Q: What does DFT-r2SCAN give for CaY2Sn9 in P4/mmm, no. 123?
A: The average Ca Bader charge is 1.33 e, the average Y Bader charge is 1.57 e and the average Sn Bader charge is -0.50 e.